Ba2Sr2In3 (R-3m) by r²SCAN -> mean Bader charge (Ba) 1.05 e, mean Bader charge (Sr) 1.25 e, mean Bader charge (In) -1.53 e
V5Ge3 (I4/mcm) by r²SCAN -> mean Bader charge (V) 0.75 e, mean Bader charge (Ge) -1.25 e
Hf2ZrTi3N6 (C2/m) by r²SCAN -> mean Bader charge (Hf) 2.11 e, mean Bader charge (Zr) 1.97 e, mean Bader charge (Ti) 1.79 e, mean Bader charge (N) -1.92 e
Ba2Te3 (P-1) by r²SCAN+rVV10 -> mean Bader charge (Ba) 1.41 e, mean Bader charge (Te) -0.94 e
MgMnSb2S4Br2 (C2/m) by r²SCAN+rVV10 -> mean Bader charge (Mg) 1.71 e, mean Bader charge (Mn) 1.29 e, mean Bader charge (Sb) 1.31 e, mean Bader charge (S) -1.00 e, mean Bader charge (Br) -0.81 e
SrHI2 (C2/m) by r²SCAN+rVV10 -> mean Bader charge (Sr) 1.55 e, mean Bader charge (H) -0.02 e, mean Bader charge (I) -0.77 e
Rb (elemental rubidium) (Fddd) by r²SCAN -> mean Bader charge (Rb) 0.00 e
Pd3GaBi2 (Cmc21) by r²SCAN -> mean Bader charge (Pd) -0.44 e, mean Bader charge (Ga) 0.52 e, mean Bader charge (Bi) 0.40 e
CeRuAsO (P4/nmm) by r²SCAN -> mean Bader charge (Ce) 2.02 e, mean Bader charge (Ru) -0.24 e, mean Bader charge (As) -0.46 e, mean Bader charge (O) -1.32 e
MgNi6In5 (Immm) by r²SCAN -> mean Bader charge (Mg) 1.59 e, mean Bader charge (Ni) -0.49 e, mean Bader charge (In) 0.27 e
GaICl (C2/m) by r²SCAN+rVV10 -> mean Bader charge (Ga) 0.91 e, mean Bader charge (I) -0.32 e, mean Bader charge (Cl) -0.59 e
PdRuO4 (P21/c) by r²SCAN -> mean Bader charge (Pd) 1.54 e, mean Bader charge (Ru) 1.97 e, mean Bader charge (O) -0.88 e
La2Rh3Ge5 (Ibam) by r²SCAN -> mean Bader charge (La) 1.55 e, mean Bader charge (Rh) -0.79 e, mean Bader charge (Ge) -0.15 e
CaAu5Zn (I-4m2) by r²SCAN -> mean Bader charge (Ca) 1.49 e, mean Bader charge (Au) -0.42 e, mean Bader charge (Zn) 0.63 e
Sr4Sb2S (Cmce) by r²SCAN+rVV10 -> mean Bader charge (Sr) 1.43 e, mean Bader charge (Sb) -2.07 e, mean Bader charge (S) -1.56 e
Ca4Pd2Ag5 (P2/m) by r²SCAN -> mean Bader charge (Ca) 1.39 e, mean Bader charge (Pd) -1.12 e, mean Bader charge (Ag) -0.66 e
AgMgF6 (P-1) by r²SCAN -> mean Bader charge (Ag) 1.84 e, mean Bader charge (Mg) 1.80 e, mean Bader charge (F) -0.61 e
RbInZrBr6 (P-31c) by r²SCAN+rVV10 -> mean Bader charge (Rb) 0.86 e, mean Bader charge (In) 0.79 e, mean Bader charge (Zr) 2.27 e, mean Bader charge (Br) -0.65 e
MgCu6Ga6 (Immm) by r²SCAN -> mean Bader charge (Mg) 1.63 e, mean Bader charge (Cu) -0.25 e, mean Bader charge (Ga) -0.02 e
C16H11NO2 (P-1) by r²SCAN+rVV10 -> mean Bader charge (C) 0.16 e, mean Bader charge (H) 0.11 e, mean Bader charge (O) -1.19 e, mean Bader charge (N) -1.35 e
Zr4Fe2In5 (P2/m) by r²SCAN -> mean Bader charge (Zr) 1.27 e, mean Bader charge (Fe) -1.18 e, mean Bader charge (In) -0.54 e
Hf2Ru3Sn (P4/mmm) by r²SCAN -> mean Bader charge (Hf) 1.63 e, mean Bader charge (Ru) -1.25 e, mean Bader charge (Sn) 0.50 e
FeNi2ZnN (P4/mmm) by r²SCAN -> mean Bader charge (Fe) 0.67 e, mean Bader charge (Ni) 0.25 e, mean Bader charge (Zn) 0.18 e, mean Bader charge (N) -1.34 e
Sr3Mg2Pd4 (C2/m) by r²SCAN -> mean Bader charge (Sr) 1.31 e, mean Bader charge (Mg) 1.32 e, mean Bader charge (Pd) -1.64 e
InCrO3 (R-3) by r²SCAN+U -> mean Bader charge (In) 1.94 e, mean Bader charge (Cr) 1.88 e, mean Bader charge (O) -1.27 e
CsMnP2S7 (C2) by r²SCAN+rVV10 -> mean Bader charge (Cs) 0.85 e, mean Bader charge (Mn) 1.35 e, mean Bader charge (P) 1.69 e, mean Bader charge (S) -0.80 e
Sc3Mn2RhGe3 (Amm2) by r²SCAN -> mean Bader charge (Sc) 1.55 e, mean Bader charge (Mn) 0.30 e, mean Bader charge (Rh) -1.08 e, mean Bader charge (Ge) -1.39 e
Hf3FePd12 (P4/mmm) by r²SCAN -> mean Bader charge (Hf) 1.84 e, mean Bader charge (Fe) 0.83 e, mean Bader charge (Pd) -0.53 e
Ag3Ga5 (Imm2) by r²SCAN -> mean Bader charge (Ag) -0.16 e, mean Bader charge (Ga) 0.10 e
Cs2LiYbAt6 (Fm-3m) by r²SCAN+rVV10 -> mean Bader charge (Cs) 0.84 e, mean Bader charge (Li) 0.90 e, mean Bader charge (Yb) 1.65 e, mean Bader charge (At) -0.70 e
CuCdSnO4 (Imma) by r²SCAN+U -> mean Bader charge (Cu) 1.21 e, mean Bader charge (Cd) 1.28 e, mean Bader charge (Sn) 2.53 e, mean Bader charge (O) -1.26 e
Pr2Co2Al (C2/c) by r²SCAN -> mean Bader charge (Pr) 1.18 e, mean Bader charge (Co) -1.24 e, mean Bader charge (Al) 0.12 e